Simulation summary

r2SCAN predicts that Cd2HgZnSeTe3 (Pmm2, no. 25) has an orientationally averaged effective hole mass (harmonic average) of 0.165 m₀, a Hill-averaged shear modulus GH of 16.47 GPa, an E_VRH of 44.06 GPa, a νH of 0.337 and a polycrystalline longitudinal sound velocity of 3.285 km/s. LDA predicts that BaCdTiSe4 (P2_1/m, no. 11) has a computed minimum vertical band gap of 1.425 eV.